Calculated properties

formula  space group  method  theoretical minimum direct band gap [eV]
LiTiRhGe  F-43m  HSE  2.306
HfZrTiTeO5  P1  r²SCAN  1.781